Computed values

At the rev-vdW-DF2 level, solid Ga2(C11H19N2)(OMe)(Me)4 (C11H19N2 has SMILES CC(C)(C)c1cc(C(C)(C)C)[n-]n1) (molecular solid, space group: P21/c, formula units per primitive cell: 4) shows a min. intermol. Ga-C dist. of 4.35 angstrom.